Calculated properties

When ordered BaSe1.5S0.5 in Pc is calculated with WC, the electron effective mass is 0.18 electron masses. When Si on the Ga site (Si_Ga) (next to 1 P and 3 Sb) in ordered GaP0.5Sb0.5 in R3m (1 in every 16 substituted) is calculated with DFT-PBEsol, the calculated gap between filled and empty levels is 0.000 eV. We ran r2SCAN+D3(BJ) on a sheet of tetradymite-type Bi2Te2Se in R-3m (1 layer) and found that its electron effective mass is 0.11 electron masses. When tetragonal InTe (101) in I4/mcm (8.3-Å-thick slab) is calculated with rev-vdW-DF2 (remark: doubtful: it includes the strain energy of another functional's geometry), the surface energy is 0.46 J/m². We ran DFT-PBE on the (0001) surface of quartz (SiO2) in P3_221 (11.0-Å-thick slab) and found that its surface energy is 2.22 J/m². In the lab, SiO2 (quartz, P3121) shows a mean surface energy of 0.78 J/m² (powder). We ran PET-OMAD-S (machine-learned potential) on PtGe2 (010) in Pnnm (12.4-Å-thick slab) and found that its surface energy is 1.23 J/m². When Sn on the Sb site (Sn_Sb) in a sheet of ordered BiSbSe0.5Te2.5 (1 in every 4 substituted) is calculated with DFT (LDA) (remark: doubtful: it includes the strain energy of another functional's geometry), the substitution energy is 0.10 eV. We ran DFT-PBEsol on AgIr3 in Pm-3m and found that its density of states within about 0.4 eV of the Fermi level is 1.429 states/eV per atom, its Drude plasma energy (mean over directions) is 6.444 eV, its resistivity times mean free path, ρλ (mean over directions) is 4.962 10⁻¹⁶ Ω m² and its energy of mixing from Ir and Ag in the Fm-3m structure is 475.1 meV/atom.